hydroxylated α-cristobalite SiO₂(101) (single silanols, 4.9 OH/nm²), band of the Si-O stretch of OH bonded to Ru and Si (mixed with the motion of the slab's own bonds; bend of CH bonded to two C and Ru; one mode per cell) at the reacting site after the step O-H* + Ru(EtCp)(dmpd) → O-Ru(EtCp)* + Hdmpd (dmpd = 2,4-dimethylpentadienyl), A_cell = 1.6 nm² / rev-vdW-DF2 (remark: the product may have lower forms) / mean bond length ⟨r⟩ of the stretching bonds: 1.675 Å
β-Si3N4(0001) with 6.0 NH2 and 6.0 NH per nm², band of the N-H stretch of weakly hydrogen-bonded NH bonded to two Si (one mode per cell) at the reacting site before the step N-H* + SiMe2(NMe2)2 → N-SiMe(NMe2)2* + CH4, 1.5 nm² cell / r2SCAN+rVV10 / mean bond length ⟨r⟩ of the stretching bonds: 1.021 Å / bond-projected interatomic force constant in Cartesian coordinates: 38.1 eV/Å² / hydrogen-bonded H···N separation: 2.24 Å
Si(001)-2×1 with all other surface sites capped by H, band of the Ge-Si stretch of SiH2 bonded to C and Ge (one mode per cell) at the reacting site after the step SiH3CH3(g) → SiH2CH3* + H* (at the two atoms of one dimer (bare Ge and bare Ge)), A_cell = 2.4 nm² / rev-vdW-DF2 (remark: the product may have lower forms) / mean bond length ⟨r⟩ of the stretching bonds: 2.400 Å
hydroxyl-covered (0001) face of alpha-Al₂O₃ with 15.3 bridged OH groups/nm², band of the O-H stretch of hydrogen-bonded OH bonded to two Al (the 4th highest in wavenumber of 4 such; one mode per cell) at the reacting site before the step O-H* + O-MoF5* → (O)2MoF4* + HF (earlier: MoF6 binds at O-H and loses F as HF), A_cell = 1.4 nm² / PBEsol / mean bond length ⟨r⟩ of the stretching bonds: 0.988 Å
clean Ru(0001) surface, band of the antisymmetric C-H stretch of CH3 bonded to Ru and Si (2 modes per cell) at the reacting site before the step Cl* + SiMe3* → SiMe3Cl (earlier: SiMe3Cl dissociates at its bond to Cl), A_cell = 1.0 nm² / rev-vdW-DF2 / mean bond length ⟨r⟩ of the stretching bonds: 1.103 Å
NH₂/H-terminated AlN(10-10) (one NH₂ on each surface Al, one H on each surface N), band of the Al-N stretch of NH2 bonded to Al (mixed with the motion of the slab's own bonds; 2 modes per cell) at the reacting site before the step N-H* + HfCl4 → N-HfCl3* + HCl, A_cell = 0.9 nm² / r2SCAN+rVV10 / mean bond length ⟨r⟩ of the stretching bonds: 1.829 Å / bond-projected interatomic force constant in Cartesian coordinates: 15.4 eV/Å² / band composition (share of the assigned motion): 65 %
hydroxylated m-HfO₂(-111) with 2.3 terminal and 2.3 bridging OH groups per nm², band of the Hf-O stretch of O bonded to Hf and Si (mixed with the skeletal bend at Si bonded to three C and O; one mode per cell) at the reacting site after the step O-H* + SiMe3Cl → O-SiMe3* + HCl, A_cell = 1.3 nm² / rev-vdW-DF2 (remark: the product may have lower forms) / mean bond length ⟨r⟩ of the stretching bonds: 2.013 Å
hydroxylated (111) surface of bixbyite In₂O₃ with a bridging OH density of 3.4 nm⁻², band of the antisymmetric Hf-Cl stretch of Cl bonded to Hf (mixed with the skeletal bend at In bonded to six O; antisymmetric In-O stretch of OH bonded to three In; the lower in wavenumber of 2 such; one mode per cell) at the reacting site after the step O-H* + HfCl4 → O-HfCl3* + HCl, A_cell = 1.8 nm² / rev-vdW-DF2 (remark: the product may have lower forms) / mean bond length ⟨r⟩ of the stretching bonds: 2.433 Å
diamond (111) face with all top-layer carbon atoms singly terminated by hydrogen, band of the C-H stretch of CH bonded to three C (4 modes per cell) at the reacting site before the step C-H* + SiMe3(NMe2) → C-SiMe3* + HNMe2, A_cell = 0.9 nm² / rev-vdW-DF2 / mean bond length ⟨r⟩ of the stretching bonds: 1.115 Å
Si0.5Ge0.5(100)-(2×1), with one H on each dimer atom, band of the Si-H stretch of SiH bonded to two Ge and Si (one mode per cell) at the reacting site after the step Si-H* + Hf(NMe2)4 → Si-Hf(NMe2)3* + HNMe2, 1.2 nm² cell / rev-vdW-DF2 (remark: one random arrangement of the alloy; the product may have lower forms) / mean bond length ⟨r⟩ of the stretching bonds: 1.509 Å
GaN(0001) with a full mixed monolayer on the first-layer Ga atoms (75% NH₂, 25% NH₃), band of the N-H stretch of hydrogen-bonded NH3 bonded to Ga (mixed with the N-H stretch of hydrogen-bonded NH2 bonded to Ga; the highest in wavenumber of 3 such; 3 modes per cell), A_cell = 1.0 nm² / PBEsol (remark: the slab has an unscreened polarization field) / mean bond length ⟨r⟩ of the stretching bonds: 1.038 Å
Ge(100)-(2×1), with one OH and one H on each dimer, and every OH on the same side of the row, band of the antisymmetric Mo-O stretch of O bonded to Mo (mixed with the bend of OH bonded to Ge; one mode per cell) at the reacting site after the step O-H* + MoO2Cl2 → O-MoO2Cl* + HCl, 1.3 nm² cell / PBEsol (remark: the product may have lower forms) / mean bond length ⟨r⟩ of the stretching bonds: 1.706 Å